First-principles data

With r2SCAN, we obtain for the Cl(O)–Cl(O) pair in cuprite (cuprous oxide) (charge state -2) (remark: such values missed their lab check, which had only other elements) an initial-state Cu 2p binding-energy shift from the perfect crystal (one atom 1.2 Å from the defect's centre) of -1.18 eV, an initial-state Cu 2p binding-energy shift from the perfect crystal (one atom 1.7 Å from the defect's centre) of -1.45 eV, an initial-state Cu 2p binding-energy shift from the perfect crystal (one atom 1.8 Å from the defect's centre) of -1.29 eV, an initial-state Cu 2p binding-energy shift from the perfect crystal (one atom 3.0 Å from the defect's centre, the lower in value of 2 sorts there) of -1.23 eV, an initial-state Cu 2p binding-energy shift from the perfect crystal (one atom 3.0 Å from the defect's centre, the higher in value of 2 sorts there) of -1.00 eV and an initial-state Cu 2p binding-energy shift from the perfect crystal (one atom 3.1 Å from the defect's centre) of -1.08 eV.